Simulation summary

TiNb4CN4 (C2/m), neutral C interstitial, 30-atom cell by PBEsol => density of states within about 0.4 eV of the Fermi level 0.380 states/eV per atom
rocksalt hafnium carbide, chlorine dopant on a carbon site, 1/16 substitution by revPBE => density of states within about 0.4 eV of the Fermi level 0.200 states/eV per atom
CuIn5Se8 (I-4m2), Co substituting for In (6-fold site), 1 in 10 by r2SCAN => density of states within about 0.4 eV of the Fermi level 0.209 states/eV per atom
C15 BiAu₂, cadmium dopant on a gold site, 25% Cd substitution by revPBE => density of states within about 0.4 eV of the Fermi level 0.346 states/eV per atom
In3Al3N4P2 (P3m1), Ge substituting for Al (next to 3 N), 11.1% Ge by PBE => density of states within about 0.4 eV of the Fermi level 0.095 states/eV per atom
NbZrPbSrO₆ (No. 10) by PBEsol => density of states within about 0.4 eV of the Fermi level 0.280 states/eV per atom
WMo2VS8 (Pmm2) by GFN1-xTB (tight binding) (remark: doubtful: it relaxed to a cell whose proportions differ from the given one's by over 8%) => density of states within about 0.4 eV of the Fermi level 0.446 states/eV per atom, shear modulus (Hill average) 23.77 GPa, Young's modulus (Hill average) 61.78 GPa, Poisson's ratio (Hill average) 0.299
La-Y-Pd-Zn compound LaYPd₅Zn₅ (No. 156), indium dopant on a zinc site (site 3 of 3), 1/15 substitution by PBEsol => density of states within about 0.4 eV of the Fermi level 0.430 states/eV per atom
Co-Cu-Al compound CoCuAl₄ (No. 123), neutral aluminum-on-copper antisite, supercell size: 24 atoms by LDA => density of states within about 0.4 eV of the Fermi level 0.444 states/eV per atom
AlB2-type HfB2 (P6/mmm), neutral Hf vacancy, under +1.6% of biaxial strain in the (0001) plane, 24-atom cell by PBE => density of states within about 0.4 eV of the Fermi level 0.156 states/eV per atom
CoPtNi₆Si₈ (cobalt platinum nickel silicide) (No. 6) by PBE => density of states within about 0.4 eV of the Fermi level 0.275 states/eV per atom
Pt-In compound Pt₃In₇ (No. 229), cadmium dopant on an indium site (4-fold site), 1/28 substitution by PBEsol => density of states within about 0.4 eV of the Fermi level 0.258 states/eV per atom
zirconium nitride (No. 194), neutral interstitial hydrogen, 36-atom supercell at +0.8% (0001) epitaxial strain by LAK => density of states within about 0.4 eV of the Fermi level 0.230 states/eV per atom
Hf2Ti2NbN5 (R3m) by PBEsol => density of states within about 0.4 eV of the Fermi level 0.384 states/eV per atom
NbVB₄ (niobium vanadium boride) (No. 71) by AM05 => density of states within about 0.4 eV of the Fermi level 0.378 states/eV per atom
copper gallium telluride (No. 160), phosphorus dopant on a tellurium site (next to 1 Cu and 3 Ga), 25% P substitution by vdW-DF-cx => density of states within about 0.4 eV of the Fermi level 0.267 states/eV per atom